{"compound": "Hf2TaBe2Ge2", "space_group": "Immm", "system": "spin-orbit: if heavy", "method": "the Boltzmann equation for a metal (on r2SCAN's electron-phonon coupling, with PBEsol's spin-orbit correction)", "phonon-limited resistivity at 300 K in r2SCAN, with any correction for spin-orbit coupling [μΩ cm]": 19.48, "phonon-limited resistivity at 300 K along the best direction in r2SCAN, with any correction for spin-orbit coupling [μΩ cm]": 13.40, "ratio of the highest to the lowest resistivity by direction in r2SCAN, with any correction for spin-orbit coupling": 3.40, "mean free path of electrons at 300 K in r2SCAN, with any correction for spin-orbit coupling [nm]": 11.1, "Drude lifetime of the electrons at 300 K [fs]": 19.5, "resistivity at 300 K of a square wire 8 nm wide in r2SCAN, with any correction for spin-orbit coupling [μΩ cm]": 25.3}
{"compound": "TiTaVO6", "space_group": "P-421m", "method": "r²SCAN", "remark": "the magnetic order is undecided", "magnetic moment [μB/atom]": 0.2}